First-principles data

bare a-InGaZnO4, surface Zn atom (bonded to 3 O, and to Cl of the adsorbate; 1.6 Å below the adsorbate-free surface's top heavy atom) beside intact adsorbed AlMe2Cl, coverage 0.86 per nm² / PBEsol ΔSCF on r²SCAN+rVV10 geometries (remark: its lab check passed, but had no case like this; one small patch, and a learned potential made the glass; at best metastable, as a reacted form is lower) / Zn 2p3/2 core-level shift with respect to the substrate line: 0.37 eV